compound, system, theory, remark, "adsorption energy for molecular (undissociated) adsorption, negative if favorable [eV]"
a-SiO2 slab with 4.1 surface OH per nm², "bis(ethylcyclopentadienyl)ruthenium adsorbed on a full inhibitor layer of bis(dimethylamino)dimethylsilane (bound by SiMe2(NMe2)2 + H* → SiC4H12N* + C2H7N; 2.1 per nm²), 1.45 nm² cell", r2SCAN+rVV10, not checked against measurements; one patch of a glass that a learned potential made; the slab has a lower form, -0.79
pristine Ru(0001), "HfCl4 adsorbed on a full inhibitor layer of aniline (bound by aniline → C6H6N* + ½ H2; 1.9 per nm²), less one molecule per cell,, 1.57 nm² cell", r2SCAN+rVV10, not checked against measurements, -3.45